1. one-layer CuYP2S6 sheet adopting the CuInP2S6 structure, coherent switching, fixed cell: LDA (remark: not checked against measurements) switching barrier 109.69 meV per 10-atom cell
2. bixbyite In2O3, C_O-Ga_In associate, charge +3, spin 1/2, on the In site with 6 O at a mean 2.19 Å, about C1 symmetry, nucleus: In with 5 O at 2.08 to 2.19 Å, 4.11 Å from the atom with the most spin: PBEsol on HSE06 geometries (remark: probably depends on the cell's size) quadrupole coupling eQVzz/h of ¹¹⁵In -177 MHz, net spin on the atom (in its Voronoi cell) 0.040 electrons
3. aniline adsorbed on Ge(100)-(2×1), with one SH and one H on each dimer, and every SH on the same side of the row, undissociated, 0.78 molecules/nm²: r2SCAN+rVV10 deformation energy of the surface 0.02 eV, deformation energy of the adsorbate 0.00 eV, interaction energy of the deformed adsorbate and surface -0.68 eV, nonlocal dispersion term of the adsorption energy -0.31 eV
4. F-covered α-cristobalite SiO2(101) (F coverage = 4.9 nm⁻²), Sn atom (bonded to 4 N) of intact adsorbed Sn(NMe2)4, surface concentration Γ = 0.61 nm⁻²: r2SCAN ΔSCF on r2SCAN+rVV10 geometries (remark: not checked against measurements) core-level Sn 3d5/2 binding-energy shift (relative to Sn bonded to 4 N in gaseous Sn(NMe2)4) 1.22 eV, initial-state part of the Sn 3d5/2 shift (relative to Sn bonded to 4 N in gaseous Sn(NMe2)4) 1.80 eV, final-state (screening) part of the Sn 3d5/2 shift (relative to Sn bonded to 4 N in gaseous Sn(NMe2)4) -0.58 eV
5. the reaction SiN(CH3)2* → N(CH3)2* + Si* on Ru/Si-terminated CsCl-type RuSi(110) precovered with 14.4 Si per nm², 0.97 nm² cell: harmonic transition-state theory on RPBE//rev-vdW-DF2 (remark: the surface itself rearranges; an adsorbed state may be short-lived) log10 of the backward rate constant in s⁻¹ (300 °C, per site at unit coverages) 4.0
6. ZB GaAs, calcium interstitial migration, path: the lowest for long-range travel, charge +2: PBEsol migration barrier 1.40 eV
7. amorphous indium gallium oxide with an atomic In:Ga ratio of 1:2, O atom (bonded to 1 In and 2 Ga; 2.57 Å from the defect) at interstitial H (charge -1; as a hydroxyl; nearest metals Ga at 2.5 Å, In at 2.7 Å, Ga at 3.1 Å, In at 3.2 Å and Ga at 3.2 Å): LAK on r2SCAN geometries (remark: such values missed their lab check; a learned potential made the glass; the structure isn't a minimum in HSE06; metals trap two of the electrons, and in HSE06 such forms are almost never as stable as charge +1; includes a lasting rearrangement of the glass) quadrupole coupling C_Q of ¹⁷O 4.75 MHz
8. CuAu-I ordered In0.5Ga0.5As in P-4m2, #115, C_As-H_i associate, In and Ga in alternate (001) planes (the real alloy is mostly random), charge 0, Cs symmetry, local vibrational mode: the highest of 6, mainly a stretch of C-H: HSE06 at r2SCAN's lattice (remark: the structure may be metastable in r2SCAN) harmonic wavenumber (64-site cell, one k-point) 2945 cm-1
9. CoSi2 in Fm-3m, #225, F_i, preferred site, F chemical potential from F2(g): PBEsol on rescaled r2SCAN geometries (remark: not checked against measurements) solution energy (without zero-point energy) -0.58 eV, solution energy (with zero-point energy from r2SCAN) -0.56 eV
10. 4H-SiC, Pt_i, 4H polytype, charge +1, spin 1/2, about C1 symmetry, nucleus: C with 4 Si at 1.84 to 2.04 Å and 1 Pt at 2.18 Å, 3.38 Å from the atom with the most spin: r2SCAN on HSE06 geometries (remark: in a test radical the isotropic part was over 25% off the all-electron value) isotropic ¹³C hyperfine coupling a 5.95 MHz, axial ¹³C hyperfine coupling b (A∥ = a + 2b) 5.52 MHz
11. amorphous indium gallium oxide with an atomic In:Ga ratio of 3:1, In atom (bonded to 5 O; 3.83 Å from the defect) at an O vacancy (charge +2; the missing O was bonded to 3 In and 1 Ga; nearest metals Ga at 2.0 Å, In at 2.3 Å, In at 2.7 Å, In at 2.8 Å and In at 3.1 Å): r²SCAN (remark: such values missed their lab check, which had only other elements; a learned potential made the glass) quadrupole coupling C_Q of ¹¹⁵In -269 MHz, field-gradient asymmetry η 0.66
12. vacant O site near the boundary between HfO2 and GaN(0001), 4.8 Å into the amorphous HfO2 from interface 1, the Ga face, (0001), of GaN against HfO2, total charge +1, reaction: H in the O vacancy → the vacancy + H on a nearby anion: r²SCAN (remark: one path at one site in one model; not checked against measurements) reaction energy (final less initial state) 2.17 eV